Computed values

We ran LAK on r2SCAN geometries on an O atom (bonded to 2 In and 1 Ga; to 2 In and 2 Ga without the defect; 2.69 Å from the defect) at an O vacancy holding one H (charge -1; as H on metal; the missing O was bonded to 1 In, 1 Ga and 1 Zn; nearest metals Zn at 1.9 Å, Ga at 1.9 Å, In at 2.2 Å, Ga at 3.2 Å and In at 3.7 Å) in a-InGaZnO (In:Ga:Zn = 3:2:1) (remark: such values missed their lab check; a learned potential made the glass; metals trap two of the electrons, and in HSE06 such forms are almost never as stable as charge +1) and found that its ¹⁷O C_Q is -3.51 MHz.